| Formula | Symmetry | Theory | Remark | Result |
|---|---|---|---|---|
| CaPd5P2 | Immm | r²SCAN | - | ρλ product along the least favorable axis 21.2 ×10⁻¹⁶ Ω m² |
| Sc2AgC | R-3m | r²SCAN | - | plasma frequency 3.41 eV; root mean square (RMS) electron velocity on the Fermi surface 4.32 ×10⁵ m/s; electrical resistivity times electron MFP 21.5 ×10⁻¹⁶ Ω m²; lowest plasma frequency ω_p 2.38 eV; Drude plasma energy (maximum over directions) 3.82 eV; ρλ product along the best axis 18.6 ×10⁻¹⁶ Ω m² |
| CaLaRh2N2 | P-4m2 | r²SCAN | - | color coordinate L* 77; redness (a*) -2; CIELAB b* (+ yellow, − blue) 1; C* (CIELAB color) 3 |
| C5H6S4 | C2/c | r²SCAN+rVV10 shifted to the HSE06 gap | - | long-wavelength index of refraction 2.11; high-frequency relative permittivity 4.44; 589 nm refractive index 2.29; birefringence in the long-wavelength limit 0.389; double refraction for 589 nm light 0.521; Abbe's number 5.7 |
| C18H16N2O2 | P-1 | r²SCAN+rVV10 | - | 2p orbital population per C atom (occupied states) 2.8; centroid of the occupied C 2p PDOS (E_VBM = 0) -5.18 eV; 1s orbital population per H atom (occupied states) 0.7; centroid of the occupied H 1s PDOS (E_VBM = 0) -6.33 eV; 2p orbital population per O atom (occupied states) 4.7; centroid of the occupied O 2p PDOS (E_VBM = 0) -4.69 eV |
| BaPr2CoS5 | I4/mcm | HSE06 | 4f levels left out | computed E_g (direct) 2.29 eV |
| ScPd6In8 | R-3 | r²SCAN | - | plasma frequency 4.04 eV; root mean square (RMS) electron velocity on the Fermi surface 6.77 ×10⁵ m/s; electrical resistivity times electron MFP 21.7 ×10⁻¹⁶ Ω m²; lowest plasma frequency ω_p 3.99 eV; Drude plasma energy (maximum over directions) 4.07 eV; ρλ product along the best axis 20.9 ×10⁻¹⁶ Ω m² |
| Sr2PaScSb4 | P2/m | r²SCAN+rVV10 | - | Bader partial charge averaged over Sr sites 1.40 e; Bader partial charge averaged over Pa sites 1.70 e; Bader partial charge averaged over Sc sites 1.61 e; Bader partial charge averaged over Sb sites -1.53 e |